Computed values

DFT-LDA gives the N_O defect in Mg2HfO4 [Fd-3m] (12.5% N-doped) a computed largest spacing between adjacent energy levels near the Fermi level of 3.112 eV and a computed gap between the highest occupied and lowest unoccupied levels of 0.000 eV. PBEsol+U gives CaCuAs [P-6m2] a near-Fermi-level density of states (DOS, window half-width ≈ 0.4 eV) of 0.219 states/eV per atom. HSE06 hybrid DFT gives the Cd_Sc defect in MgScNiCu [F-43m] (1/8 substitution) a substitution energy of 0.88 eV. r2SCAN meta-GGA predicts that a (11-20)-oriented surface of CdAl4Sb4S [R3m] (thickness t = 8.7 Å) has a CBM depth below vacuum of 3.94 eV. r2SCAN meta-GGA predicts that a (1 0 0)-oriented surface of Np [P4/nmm] (thickness t = 11.4 Å) has a near-Fermi-level density of states (DOS, window half-width ≈ 0.2 eV) of 2.435 states/eV per atom. r2SCAN meta-GGA predicts that Pb4MgSe5 [I4] has a computed electronic band gap of 1.20 eV. r²SCAN+rVV10 gives Cl substituting for Te in W3MoSe6Te2 [Cm] (1 in 4) a substitution energy of -0.23 eV. optB88-vdW predicts that SrMg2InGe [I4mm] has a near-Fermi-level density of states (DOS, window half-width ≈ 0.4 eV) of 0.294 states/eV per atom. TM predicts that the Hf_In defect in wolframite-type InVO4 [P2/c] (1/4 substitution) has a total spin moment per cell of 1 μB and a largest on-site spin moment of 0.707 μB. PET-OMat-S (machine-learned potential) predicts that CoNiCu6 [R3m] (remark: without LO-TO splitting) has a highest Γ-point phonon frequency of 282 cm^-1. DFT (PBEsol) gives a (11-20)-oriented surface of Zr2Nb2CN3 [R3m] (thickness t = 7.9 Å) a near-Fermi-level density of states (DOS, window half-width ≈ 0.2 eV) of 0.460 states/eV per atom. DFT-LDA predicts that the (110) surface of SrAuBiSe3 [P21/m] (10.8 Å film) has a computed electronic band gap of 0.75 eV.